DFT results

compound & space group & case & functional & remark & result \\
\hline
non-crystalline In–Ga–Zn oxide with [In]:[Ga]:[Zn] = 2:2:1 & - & O atom (neighbours Ga at 1.83 Å (which has 4 O), In at 2.24 Å (6 O), In at 2.24 Å (6 O)), defect-free, quenched sample 2, 1 eV broadening, energy scale calibrated to ZnO's measured peak & LAK with a full core hole on r²SCAN geometries & such values missed their lab check; a learned potential made the glass & onset energy of the oxygen K-edge NEXAFS spectrum at the 0.25 Mb level 531.96 eV; absorption-weighted mean photon energy ⟨E⟩ at the O K edge from 528 to 548 eV 538.07 eV; energy position of peak 1 of 3 in the O K-edge X-ray absorption near-edge structure 533.7 eV; E$_{peak}$ (O K-edge XAS, 2nd of 3 peaks) 539.2 eV; O K-edge absorption peak energy (3rd of 3 peaks) 544.7 eV \\
OSiO* dissociation to SiO* + O* on Si-terminated PtSi(011) (cell axes ordered b < a < c) & - & - & RPBE//rev-vdW-DF2 & not checked against measurements; the surface itself rearranges & ΔE$_{r}$ (each adsorbed species calculated separately) 1.48 eV \\
the gas-phase reaction SiF2(CH3)2 → SiF2CH2 + CH4 & - & - & transition-state theory on CCSD(T)//PBE0-D3(BJ) with Lindemann falloff & the same calculation in ωB97M-V missed its lab check on main-group rates & log10(k/s⁻¹) at 300 °C and 100 Pa N$_{2}$ -22.2 \\
B20 CoSi(001) / 4 atomic planes of rock-salt TiN(001) / B20 CoSi(001) junction & - & listed from the bottom up, matched at 1:2:1 surface cells, strained by up to 2.4%, each crystal's close-packed rows turned from the last one's by 23° then 23° & r²SCAN + Landauer transport & this method missed its lab check on sharp joins of pure metals; an idealized interface; sensitive to the cell, as the crystal has few channels & RA product 437 fΩ m²; R̄ 96.4 %; G/A (Landauer) 0.002207 ×10¹⁵ S/m² \\
loss of one H atom from adsorbed CHNH to the surface, forming CNH* and H*, on Si-terminated TiSi$_{2}$ (C54) (111) & - & - & optB88-vdW//rev-vdW-DF2 & not checked against measurements; the surface itself rearranges & ΔE$_{r}$ (each adsorbed species calculated separately) 0.84 eV \\
melt-quenched amorphous InGaZnO$_{4}$ (quench rate 3 K/ps) & - & O atom (bonded to 1 In, 1 Ga and 2 Zn; 2.83 Å from the defect) at an O vacancy holding two H (charge +2; as one H on metal and a hydroxyl; the missing O was bonded to 3 In and 1 Zn; nearest metals In at 2.1 Å, In at 2.1 Å, In at 2.6 Å, Zn at 2.7 Å and Ga at 3.2 Å) & LAK on r²SCAN geometries & such values missed their lab check; a learned potential made the glass & oxygen-17 quadrupolar coupling C_Q 2.29 MHz \\
[TiCl$_{6}$]²⁻ dianion in the aqueous phase & - & octahedral, singlet & B3LYP-D4/C-PCM with no outer waters & - & highest harmonic vibrational frequency 305 cm-1 \\
the reaction CHCHC(CHC)CHCH* → CHCHC(CHC)CHC* + H* on Co(0001) & - & - & r²SCAN+rVV10//rev-vdW-DF2 & not checked against measurements; its magnetic state may differ from rev-vdW-DF2's & ΔE$_{r}$ (each adsorbed species calculated separately) 0.11 eV \\
the gas-phase reaction Ru(CO)4(PH3) → Ru(CO)3(PH3) + CO & - & - & ωB97M-V//PBE0-D3(BJ) & this method missed its lab check & BDE_298 129.7 kJ mol⁻¹; ΔG (298 K, 1 bar) 85 kJ mol⁻¹; ΔG (500 K, 1 bar) 53 kJ mol⁻¹; ΔG (700 K, 1 bar) 21 kJ mol⁻¹ \\
α-Ca & - & - & RPBE & not checked against measurements & total Fermi surface area, summed over both spins 24.4 Å⁻²; average carrier speed at the Fermi level 4.99 ×10⁵ m/s; DOS at E$_{F}$ 1.45 states/(eV atom) \\
a free-standing (11-20) film of 6 cation layers cut from α (corundum, R-3c) Al2O3 & - & indexed on a 4.8 × 4.8 × 13.0 Å cell, with 2 H2O taken up on each face per 36 Å² cell & r²SCAN+rVV10 & not checked against measurements; sensitive to the arrangement of H; the k-mesh can miss a band edge & depth of the bulk conduction band minimum below the mean vacuum level of the two faces -0.69 eV \\
decomposition SiCl$_{3}$CH$_{3}$* → SiCl$_{2}$CH$_{3}$* + Cl* over Ni-terminated δ-Ni$_{2}$Si(100), indexed with b < a < c & - & - & rev-vdW-DF2 & not checked against measurements & ΔE$_{r}$ (each adsorbed species calculated separately) -0.98 eV \\
a parallel bilayer of WSe2 in AbA AbA stacking & - & at +4% biaxial strain, sites lettered from the bottom, anions in capitals & DFT-LDA & not checked against measurements & total energy referenced to the AbA BcB-stacked structure 82.72 meV per unit cell; d$_{int}$ (distance between the layers' facing atomic planes) 3.801 angstrom \\
B2/CoAl(110) with mixed Al/Co termination & - & - & optB88-vdW//rev-vdW-DF2 & the same calculation in rev-vdW-DF2 missed its lab check; the surface itself rearranges & formation energy relative to BH$_{3}$(g) and H$_{2}$(g) -0.82 eV \\
Cl adatom on clean TaC(100) & - & coverage 0.78 per nm² & vdW-DF2 & the same calculation in r2SCAN+rVV10 missed its lab check & adsorption energy E$_{ads}$ (negative = exothermic) -3.68 eV; adsorption energy using one-half the total energy of free Cl$_{2}$ as the zero -2.54 eV \\
gas-phase reaction SiH3(NEt2) → SiH(NEt2) + H2 & - & - & PBE0-D3(BJ) & - & enthalpy change of the reaction at 298 K 155.2 kJ mol⁻¹; ΔS$_{rxn}$ at 298 K and 1 bar 112 J/(mol K) \\
bixbyite In$_{2}$O$_{3}$ & Ia-3, #206 & Mg in an interstitial position (Mg$_{i}$), charge +2, no free-carrier scattering, 1e20 defects/cm³ & PBEsol (partly with r²SCAN force constants) + T-matrix and Boltzmann transport & the same calculation in r2SCAN missed its lab check on dopants that give free carriers; the defect's scattering is probably a little low & average defect scattering rate of 0.5 THz phonons from the force-constant difference alone 0.025 ns⁻¹; average defect scattering rate of 1 THz phonons from the force-constant difference alone 0.52 ns⁻¹; average defect scattering rate of 1.5 THz phonons from the force-constant difference alone 3.8 ns⁻¹; average defect scattering rate of 2 THz phonons from the force-constant difference alone 18 ns⁻¹; average defect scattering rate of 3 THz phonons from the force-constant difference alone 100 ns⁻¹; average defect scattering rate of 4 THz phonons from the force-constant difference alone 110 ns⁻¹ \\
an N dangling bond (backed by two Si) with added H near the interface of SiO2 on Si3N4 & - & 6.6 Å into the amorphous Si3N4 from interface 2 & HISS & one site in one model; shallow levels aren't counted; a lower structure may be missing & stable charge state at the a-Si$_{3}$N$_{4}$ VBM 2 e; equilibrium charge state at E$_{F}$ = E$_{C}$ in a-Si$_{3}$N$_{4}$ 0.00 e \\
atomic F adsorbate on Si(111) capped with one H per top Si atom & - & coverage 0.87 per nm² & r²SCAN+rVV10 & a bond of the surface opens & slab deformation energy 1.85 eV; adsorbate-surface interaction energy E$_{int}$ at the adsorbed geometry -5.19 eV; change in nonlocal dispersion energy on adsorption -0.06 eV; change in zero-point energy upon adsorption 0.06 eV; largest harmonic wavenumber of the adsorbed species 771 cm-1 \\
P42/nmc tetragonal HfO$_{2}$, Pr on 6.25% of cation sites, compensating O vacancies on 1.56% of O sites & - & stress-free, one quasi-random Hf30Pr2O63 cell & r²SCAN & the same calculation in r2SCAN+rVV10 missed its lab check; the tetragonal cell is distorted, and is tetragonal only on average; the cell is held, and may deform if free; linear only in small fields & mean static dielectric constant at fixed strain 36.4; minimum principal static dielectric constant (clamped, constant strain) 20.0; median principal value of the static relative permittivity tensor, constant strain 37.8; maximum principal static dielectric constant, strain-clamped 51.5 \\
initially bare Cu(110), after adsorbing 5.6 O per nm² & - & reaction O(g) → O(surface), 0.72 nm² cell & rev-vdW-DF2//r²SCAN+rVV10 & r2SCAN+rVV10 missed its lab check; a rebuilt layer, which a real surface needn't reach & mean energy change of the reaction on going from zero to this coverage -5.04 eV \\
the gas-phase dissociative ionization e⁻ + Al(OH2) → Al⁺ + H2O + 2 e⁻ & - & - & CCSD(T)//ωB97X-D3(BJ) & not checked against measurements; a structure keeps a stray imaginary mode; the neutral has a lower form & thermochemical onset at 0 K 6.28 eV \\
BCl$_{3}$ on an unpassivated Si$_{0.5}$Ge$_{0.5}$(100) film surface, buckled dimers, primitive (2×2) reconstruction & - & coverage 0.82 per nm², intact & r²SCAN+rVV10 & one random arrangement of the alloy; at best metastable, as a reacted form is lower in r2SCAN+rVV10 & shortest adsorbate-surface B(ads)···Ge(surf) contact (non-bonded) 3.26 angstrom; largest Δd(B-Cl) on adsorption 0.018 angstrom \\
reaction cyclo[CCHCHCHCHCH]* → cyclo[CCCHCHCHCH]* + H* on Si-terminated Mo$_{3}$Si(110) & - & - & harmonic transition-state theory on RPBE//rev-vdW-DF2 & - & log10 of the forward rate constant in s⁻¹ at 200 °C 7.7; log10 of the forward rate constant in s⁻¹ at 300 °C 8.7; log10 of the forward rate constant in s⁻¹ at 400 °C 9.5; log10 k$_{b}$ (s⁻¹ per site, unit coverages) at 300 °C 10.1 \\
reactant complex (RC) for the ligand-exchange reaction TaI₅ + AlCl₃ → TaClI₄ + AlCl₂I in the gas phase & - & 2S+1 = 1 & ωB97X-D3(BJ) & - & entropy difference ΔS vs. free reactants (298 K, 1 bar) -159.0 J/(mol K); net Hirshfeld charge on the first reactant moiety 0.39 e \\
Ar–Sn pair (neutral atoms, isolated) & - & lowest electronic state found, positive if the Sn end is positive & scalar-relativistic r²SCAN & - & dipole moment at R = 2 Å -3.70 D; dipole moment at R = 2.2 Å -3.01 D; dipole moment at R = 2.4 Å -2.36 D; dipole moment at R = 2.6 Å -1.80 D; dipole moment at R = 2.8 Å -1.34 D; dipole moment at R = 3 Å -0.98 D \\
film of SiO$_{2}$ on (001) Si$_{0.75}$Ge$_{0.25}$ fully strained to Si & - & Si atom (bonded to 2 O at 1.64 to 1.65 Å and 2 Si at 2.36 Å; 5.6 Å from the defect's centre; 0.7 Å into the Si0.75Ge0.25 from the interface) at interstitial H (charge -1; 0.2 Å into the amorphous SiO2 from the interface) in a stack & PBEsol ΔSCF on HSE06 geometries & atoms' shifts narrowly missed their lab check; one small model of the interface; the alloy is an ordered stand-in; the frozen core made Si's shifts 12% too large in test molecules & Si 2p XPS chemical shift relative to the average binding energy inside defect-free Si$_{0.75}$Ge$_{0.25}$ 1.56 eV; initial-state contribution to the Si 2p core-level shift relative to the mean line position inside defect-free Si$_{0.75}$Ge$_{0.25}$ 0.86 eV; Si 2p core-level shift due to final-state screening, measured from the interior average of the Si$_{0.75}$Ge$_{0.25}$ with the defect absent 0.70 eV \\
N/Al(110) with 1.1 N atoms nm⁻² adsorbed on the originally clean surface & - & reaction N(g) → N(surface), 0.90 nm² cell & rev-vdW-DF2//r²SCAN+rVV10 & r2SCAN+rVV10 missed its lab check & mean energy change of the reaction on going from zero to this coverage -6.41 eV \\
rock salt-type GaN:Zn,Mo (12.5% Zn, 4.17% Mo, relative to all cations) & - & stress-free, one quasi-random Ga40Zn6Mo2N48 cell & r²SCAN+rVV10 & - & effective coordination number of N 5.7; d$_{mean}$(N), bond length 2.105 angstrom \\
m-HfO$_{2}$ & - & La on the Hf site neighboring an O vacancy defect (LaHf–VO), on the O site with 3 Hf neighbours at a mean 2.08 Å, net spin 1 μB at charge +2 and 0 μB at charge +1 & DD-r²SCAN & the host also self-traps holes; such values missed their lab check & vertical valence-band-to-defect transition energy, initial charge +2 2.13 eV \\
monoclinic Ga$_{2}$O$_{3}$ & - & Ir on the Ga site (IrGa), on the 4i site with 6 O neighbours at a mean 2.00 Å & HSE & - & spectral width of the emission at T = 300 K (h⁺ capture, initial q = 0) 0.59 eV \\
non-crystalline Ga-Zn oxide of metal composition Ga:Zn = 2:1 & - & Ga atom (bonded to 4 O; 3.73 Å from the defect) at an O vacancy holding two H (charge 0; as two H on metals; the missing O was bonded to 3 Ga; nearest metals Ga at 1.6 Å, Ga at 2.2 Å, Ga at 3.1 Å, Zn at 3.2 Å and Ga at 3.3 Å) & r²SCAN & not checked against measurements; a learned potential made the glass; with the core hole its sign may differ & Ga 1s binding energy shift in the initial-state approximation, relative to the Ga mean in the pristine film 0.54 eV; initial-state Ga 1s core-level shift (CLS) from the same atom's binding energy in the pristine structure -0.03 eV \\